Calculated properties

## hexagonal zirconium(II) oxide, (10-10) face, 7.6 Å film
r²SCAN results
work function: 3.54 eV

## LuFeO3 orthoferrite, (100) face, 11.0 Å film
r2SCAN+rVV10 results
ionization potential: 4.92 eV

## LaYNi4Sn2 (#187), (11-20) face, 10.9 Å film
HSE06 results
calculated band gap: 0.00 eV

## Mn4AlSnC2 (#187), neutral carbon vacancy (VC), 32-atom cell
PBEsol+DMFT results
remark: not the ground state
largest lasting moment of a d shell in the paramagnet: 2.712 μB
largest instantaneous moment of a d shell: 3.097 μB

## TiRuIr2O8 (Imm2)
r²SCAN results
bulk modulus: 279 GPa

## CrPt2Al (P4/mmm)
GGA-PBEsol results
elastic constant C13: 171.7 GPa
elastic constant C33: 300.1 GPa
elastic constant C44: 118.6 GPa
largest spin moment on one atom: 3.106 μB
Poisson's ratio (Hill average): 0.300

## SrCuBi (#187), (11-20) face, 9.1 Å film
GGA-PBEsol results
surface energy: 0.77 J/m²

## BaMnRhP2 (#119), neutral barium vacancy (VBa), 25-atom cell
HSE06 results
density of states within about 0.4 eV of the Fermi level: 0.453 states/eV per atom

## RhZn2Al6 (#189), (10-10) face, 18.4 Å film
r²SCAN results
density of states within about 0.2 eV of the Fermi level: 0.333 states/eV per atom

## BaPdP (#109)
r2SCAN+SOC results
formation energy: -1.03 eV per atom

## CdInGaO4 (#8), fluorine-for-oxygen substitution (FO) (next to 2 Cd, 1 Ga and 1 In), 1 in 16
SevenNet-l3i5 (machine-learned potential) results
substitution energy: -1.11 eV

## Pb4SnSe2Te3 (#12)
r²SCAN results
lattice constant a: 7.790 Å
lattice constant b: 4.496 Å
lattice constant c: 18.55 Å

## Mg3MoN4 (#12), (110) face, 11.2 Å film
GGA-PBEsol results
electron affinity: 2.78 eV

## Ta4Co5Sb5 (#82)
HSE06 results
calculated widest gap near the Fermi level: 1.524 eV
calculated gap between filled and empty levels: 1.524 eV

## FrRbMnF6 (#216), neutral antisite rubidium on the francium sublattice (RbFr), 36-atom cell
r²SCAN results
mean outward shift of the defect site's first shell of neighbours: -0.099 Å
largest shift of a host atom: 0.109 Å

## TiMoAl6 (#123), neutral antisite aluminum on the molybdenum sublattice (AlMo), 32-atom cell, from the pure elements
HSE06 results
remark: doubtful: it includes the strain energy of another functional's geometry
formation energy: 2.36 eV